{"formula": "SrIrCoSi2", "sg": "I-4m2", "xc": "r2SCAN+rVV10", "electronic DOS in a window of about ±0.4 eV centered on the Fermi energy [states/eV per atom]": 0.351}
{"formula": "MnAg3Se4", "sg": "#121", "case": "molybdenum on the manganese site, 1-in-4 replacement", "xc": "HSE03", "net spin magnetisation per cell [μ_B]": 7.05, "maximum local spin moment [μ_B]": 3.961}
{"formula": "K2Cu3Ge5O14", "sg": "#2", "case": "gallium on the germanium site (site 3 of 3), 1-in-5 replacement", "xc": "r2SCAN meta-GGA", "lattice parameter a [angstrom]": 6.183, "b-axis length [angstrom]": 7.197, "lattice constant c [angstrom]": 7.828, "average distance from the dopant site to its 4 nearest neighbors [angstrom]": 1.833, "change in cell volume per atom [%]": -0.731}
{"formula": "CaRh2Al2", "sg": "P4/mbm", "case": "(100) surface, 11.1 Å film", "xc": "HSE06 hybrid DFT", "calculated E_g [eV]": 0.0}
{"formula": "fluorite UO2", "case": "nitrogen on the oxygen site, 1-in-16 replacement", "xc": "DFT (PBEsol)", "energy of substitution [eV]": 2.5}
{"formula": "Sb4Se3Te3", "sg": "#8", "case": "arsenic on the tellurium site (site 2 of 3), 1-in-9 replacement", "xc": "r2SCAN+D3(BJ)", "energy of substitution [eV]": 0.7}
{"formula": "CrAl12 (001) surface", "sg": "#204", "case": "thickness t = 11.2 Å", "xc": "MACE-MPA-0 (machine-learned potential)", "specific surface energy [J/m2]": 1.2}
{"formula": "Cu2SiS3", "sg": "Cmc21", "xc": "DFT (PBEsol)", "volume [Å^3/atom]": 17}
{"formula": "GeSi4C2", "sg": "#8", "xc": "HSE06 hybrid DFT", "electronic DOS in a window of about ±0.4 eV centered on the Fermi energy [states/eV per atom]": 0.137}
{"formula": "Sc5As4S", "sg": "#87", "xc": "DFT (PBEsol)", "remark": "without LO-TO splitting", "highest Γ-point phonon frequency [cm^-1]": 275}
{"formula": "SrCu2Sn", "sg": "P63/mmc", "xc": "r2SCAN meta-GGA", "remark": "without LO-TO splitting", "highest Γ-point phonon frequency [cm^-1]": 205}
{"formula": "PtSSe", "sg": "Cm", "case": "sheet, 2 layers", "xc": "r2SCAN+D3(BJ)", "energy of cleavage [J/m2]": 0.4}
{"formula": "Rb2LiIrH6 (11-20) surface", "sg": "#164", "case": "thickness t = 5.9 Å", "xc": "r2SCAN meta-GGA", "calculated E_g [eV]": 2.9}
{"formula": "TaCuGe2", "sg": "#129", "case": "neutral interstitial boron atom, 32-atom cell, chemical potentials of the pure elements", "xc": "DFT-LDA", "remark": "doubtful: it includes the strain energy of another functional's geometry", "E_f [eV]": 2.1}
{"formula": "W3MoC4", "sg": "P-6m2", "case": "(11-20) surface, 5.8 Å film", "xc": "r2SCAN+SOC", "electronic DOS in a window of about ±0.2 eV centered on the Fermi energy [states/eV per atom]": 0.522}
{"formula": "VWAsP (100) surface", "sg": "#31", "case": "thickness t = 9.8 Å", "xc": "PBEsol+DMFT", "maximum long-time d-shell magnetic moment in the paramagnetic phase [μ_B]": 0.625, "maximum equal-time d-shell moment [μ_B]": 1.997, "m*/m_band": 1.279}